DFT results

Calculations on B1 C1 Co1 Sc1 (P4/nmm, No. 129) with DFT (r2SCAN) yield an absorption of a small sphere in water (400 to 700 nm) of 17 μm²/μm³ and an absorption of a small sphere in water (700 to 1350 nm) of 6.2 μm²/μm³.
Calculations on Li1 Na1 S3 Te1 (P2_1/m, No. 11) with DFT (r2SCAN) yield a field gradient Vzz (Na) of -0.33 ×10²¹ V/m², a field gradient's asymmetry (Na) of 0.03, a quadrupole coupling size (Na) of 0.832 MHz, a highest NQR line (Na) of 0.416 MHz, a field gradient Vzz (Li) of 0.067 ×10²¹ V/m² and a field gradient's asymmetry (Li) of 0.46.
With DFT (r2SCAN), we obtain for Ca1 P1 Pt1 (I4_1md, No. 109) an energy of formation of -1.27 eV per atom.
Calculations on Cu2 Ga1 Mg2 (Immm, No. 71) with DFT (r2SCAN) yield a unscreened plasma energy of free electrons of 6.77 eV, a least unscreened plasma energy over polarisations of 5.14 eV, a lowest plasmon of 12.96 eV, a plasmonic quality −ε1/ε2 at 633 nm of 1.3, a sunlight absorbed by an opaque piece of 27 % and a daylight through a 10 nm film of 38 %.
Calculations on Rb3 S6 Th1 Y2 (C2/m, No. 12) with r²SCAN+rVV10 yield an interband ε2 (0.5 eV) of 0.33, an interband ε2 (0.75 eV) of 0.04, an interband ε2 (1 eV) of 0.40, an interband ε2 (1.25 eV) of 1.5, an interband ε2 (1.5 eV) of 1.5 and an interband ε2 (2 eV) of 0.08.
Calculations on Ag3 Zr2 (P4/nmm, No. 129) with DFT (r2SCAN) (remark: metallic, and in good metals electrons carry most of the heat) yield a bulk over shear modulus of 2.56, a longitudinal sound speed of 4.56 km/s, a transverse sound speed of 2.31 km/s, a mean sound speed of 2.59 km/s, a Debye temperature of 287 K and a minimum lattice thermal conductivity of 0.71 W/(m K).
Calculations on O2 P1 Ti3 (P-3m1, No. 164) with DFT (r2SCAN) yield a Curie Weiss temperature of -453 K.
With r²SCAN+rVV10 shifted to the HSE06 gap, we obtain for Ca1 Cl6 Hg1 K2 (R3, No. 146) a refractive index at 589 nm (across c) of 1.76 and a refractive index at 589 nm (along c) of 1.74.
Calculations on Au1 Cl6 I1 (P-1, No. 2) with hybrid DFT (HSE06) yield a theoretical least direct gap of 1.88 eV, a theoretical band gap with spin-orbit coupling of 1.68 eV and a theoretical least direct gap with spin-orbit coupling of 1.93 eV.
Calculations on B1 Ni3 O5 (Pbam, No. 55) with r²SCAN+U yield a theoretical band gap of 0.00 eV.
With DFT (r2SCAN), we obtain for Al20 Ti2 Y1 (Fd-3m, No. 227) a shear modulus of 63.1 GPa, a Young's modulus of 155 GPa, a Poisson ratio of 0.23, a density of 3.11 g/cm³, a hydrostatic bulk modulus of 94.8 GPa and a universal anisotropy index of 0.16.
Calculations on Ca1 Cu1 Ni4 (F-43m, No. 216) with DFT (r2SCAN) yield a field gradient Vzz (Ca) of 0.00 ×10²¹ V/m², a field gradient Vzz (Ni) of -0.17 ×10²¹ V/m², a field gradient's asymmetry (Ni) of 0.00, a quadrupole coupling size (Ni) of 0.674 MHz, a highest NQR line (Ni) of 0.337 MHz and a field gradient Vzz (Cu) of 0.00 ×10²¹ V/m².
With DFT (r2SCAN), we obtain for Pd4AuAl (C2/m) a states at the Fermi level of 0.38 per eV per atom.
With DFT (r2SCAN), we obtain for Ge4 Ho4 In1 Ni2 (C2/m, No. 12) an elastic constant (C11) of 179 GPa, an elastic constant (C12) of 71.2 GPa, an elastic constant (C13) of 40.1 GPa, an elastic constant (C22) of 179 GPa, an elastic constant (C23) of 62.3 GPa and an elastic constant (C33) of 186 GPa.
With DFT (r2SCAN), we obtain for hexagonal BaTiS3 (P63/mmc) a sunlight absorbed by an opaque piece of 71 %, a daylight through a 10 nm film of 52 %, a width of hyperbolic range of 0.00 eV and a mean interband ε2 from 800 to 2500 nm of 7.2.
Calculations on B2 F7 Hg2 (P-1, No. 2) with r²SCAN+rVV10 yield a volume of 14.7 Å³ per atom.